Computed values

Within DFT-r2SCAN, F3 Fr1 Pb1 in R3c is found to have a computed largest eigenvalue gap in the neighborhood of the Fermi level of 3.740 eV and a computed HOMO-LUMO energy gap ΔEHL of 3.740 eV. Within DFT-HSE06, Al substituting for Zn (AlZn) (site 4 of 4) in Hg1 Te3 Zn2 in Pm (1 of 8 replaced) is found to have a computed largest eigenvalue gap in the neighborhood of the Fermi level of 1.028 eV and a computed HOMO-LUMO energy gap ΔEHL of 0.000 eV.